Calculated properties

Mn-Cu-Ga compound MnCu2Ga in P4/mmm, neutral Cu on the Mn site, periodic cell with 32 atoms
functional: DFT-PBEsol
density of states within about 0.4 eV of the Fermi level: 0.423 states/eV per atom
spin polarisation near the Fermi level: 0.80 %
net spin moment of the cell: 2.998 μB
largest spin moment on one atom: 2.965 μB

YSc2Cu, (110) film, about 8 Å thick (on the ordered crystal's own axes)
functional: DFT-HSE06
work function: 3.41 eV

wurtzstannite copper zinc silicon selenide, Cd atom occupying a Zn lattice site, dopant: Cd, 25%
functional: DFT-HSE06
computed widest gap near the Fermi level: 1.653 eV
computed gap between filled and empty levels: 1.653 eV
lab value: undoped Cu2ZnSiSe4 (wurtz-stannite, Pmn21): band gap = 2.2 eV (indirect, E parallel to c, extrapolated to 0 K)

ZnCdHg4Se2Te4 in C2
functional: DFT-HSE06
density: 7.210 g/cm³
mean distance to the nearest neighbour: 2.592 Å
lattice constant a: 21.11 Å
lattice constant b: 4.965 Å
lattice constant c: 7.495 Å
β of the conventional cell: 104.9 °